Simulation summary

At the r²SCAN+rVV10 level, the band of the O-H stretch of weakly hydrogen-bonded OH bonded to Si (the 3rd highest in wavenumber of 3 such; one mode per cell) at the reacting site after the step O-H* + HfCp2Cl2 → O-Hf(C5H5)2Cl* + HCl on α-cristobalite SiO2(101) slab bearing 4.9 single silanols (≡Si-OH) per square nanometer of surface (cell covering 1.6 square nanometres) (remark: the product may have lower forms) shows a mean length of the stretching bonds of 0.968 Å, a Cartesian force constant between the bond's two atoms (along the bond) of 46.4 eV/Å² and a hydrogen-bond length from H to Cl of 2.39 Å.

At the rev-vdW-DF2 level, the band of the Si-C stretch of CH3 bonded to Si (one mode per cell) at the reacting site after the step SiH3CH3(g) → SiH3* + CH3* (at two bonded surface atoms (bare Si and bare Si)) on otherwise H-passivated (110) surface of Si (cell covering 1.3 square nanometres) (remark: the product may have lower forms) shows a mean length of the stretching bonds of 1.901 Å.

According to r²SCAN+rVV10, the band of the C-H stretch of CH3 bonded to C (the higher in wavenumber of 2 such; one mode per cell) at the reacting site before the step Et* → CH2=CH2* + H* (earlier: Et is adsorbed alone) on clean (110) surface of molybdenum (cell covering 1.1 square nanometres) has a mean length of the stretching bonds of 1.092 Å and a Cartesian force constant between the bond's two atoms (along the bond) of 30.5 eV/Å².

According to rev-vdW-DF2, the band of the O-H stretch of OH bonded to two Al (3 modes per cell) at the reacting site after the step O-H* + (O)2MoF4* → (O)3MoF3* + HF (earlier: MoF6 binds at O-H and loses F as HF, then the grafted group loses F as HF to another O-H) on hydroxylated α-Al2O3(0001) with a bridging OH density of 15.3 nm⁻² (cell covering 1.4 square nanometres) (remark: the product may have lower forms) has a mean length of the stretching bonds of 0.972 Å.

According to rev-vdW-DF2, the band of the O-H stretch of OH bonded to Ga (one mode per cell) at the reacting site before the step O-H* + O-SiH2(NEt2)* → (O)2SiH2* + HNEt2 (earlier: SiH2(NEt2)2 binds at O-H and loses NEt2 as HNEt2) on amorphous InGaZnO4 with 6.9 OH per nm² (1.2 nm² cell) (remark: one small patch, and a learned potential made the glass) has a mean length of the stretching bonds of 0.974 Å.

At the r²SCAN+rVV10 level, the band of the C-H stretch of CH bonded to two C and W (mixed with the C-H stretch of CH bonded to two C and two W; 2 modes per cell) at the reacting site after the step RuCp2 → Ru(C5H5)* + C5H5* on clean (110) surface of tungsten (cell covering 1.1 square nanometres) (remark: the product may have lower forms) shows a mean length of the stretching bonds of 1.085 Å and a Cartesian force constant between the bond's two atoms (along the bond) of 32.5 eV/Å².

At the DFT (PBEsol) level, the band of the W-O stretch of O bonded to three Hf and W (mixed with the symmetric Hf-O stretch of O bonded to three Hf and W; one mode per cell) at the reacting site after the step O-H* + WF6 → O-WF5* + HF on hydroxylated monoclinic HfO2(-111), with 2.3 terminal OH and 2.3 bridging OH per nm² (1.3 nm² cell) (remark: other bonds also changed, which the equation doesn't show; the product may have lower forms) shows a mean length of the stretching bonds of 1.992 Å.

At the DFT (PBEsol) level, the band of the antisymmetric Hf-N stretch of N bonded to two C and Hf (mixed with the rock of CH3 bonded to N; one mode per cell) at the reacting site after the step N-H* + Hf(NMe2)4 → N-Hf(NMe2)3* + HNMe2 on β-Si3N4(0001) with 6.0 NH2/nm² and 6.0 NH/nm² (cell covering 1.5 square nanometres) (remark: the product may have lower forms) shows a mean length of the stretching bonds of 2.070 Å.